Computed values

Experimentally, Mg2GeO4 (spinel, Fd-3m) has an optical gap of 5.1 eV (film, spectroscopic ellipsometry). We ran HSE06 on substitutional Cu on the Ge site in magnesium orthogermanate [Fd-3m, cubic] (1 out of 8) and found that its computed largest eigenvalue gap in the neighborhood of the Fermi level is 3.213 eV, its computed E_LUMO − E_HOMO is 1.883 eV, its total spin moment per cell is 3 μB and its largest on-site spin moment is 1.146 μB.
We ran PET-MAD-S 1.6 (machine-learned potential) on Rh6CuAl5 [Cmmm, orthorhombic] (remark: without LO-TO splitting) and found that its ω_max(Γ) is 388 cm^-1.
When P substituting for S (site 3 of 3) in TaW2S5Se [Cm] (5% P) is calculated with HSE06+D3(BJ) (remark: doubtful: this method may have relaxed the cell to another structure than the given one), the density of states within about 0.4 eV of the Fermi energy is 0.259 states/eV per atom.
We ran HSE06 on a (010) slab of IrRh2In3 (roughly 13 Å in thickness, a {110} face of the cubic parent, outermost indium substituted with zinc) and found that its work function φ is 4.7 eV.
When substitutional O on the P site (site 3 of 3) in Ga4Al3P7 [R3, rhombohedral] (1 out of 21) is calculated with MACE-MPA-0 (machine-learned potential), the substitution energy E_sub is -1.0 eV.
We ran PET-MAD-S 1.6 (machine-learned potential) on RbLiCuAs [P21/m, monoclinic] and found that its V/N is 25 Å³/atom.
We ran r²SCAN on a neutral vacancy on the C sublattice in Ti6CN [P-31c, trigonal] (48-atom simulation cell) and found that its average outward movement of the atoms coordinating the defect site is 0.005 Å and its largest displacement magnitude among host-lattice atoms is 0.038 Å.
We ran LDA on a Ti3Te(111) slab [Pm-3m, cubic] (d_slab = 11.8 Å) and found that its work function φ is 3.7 eV.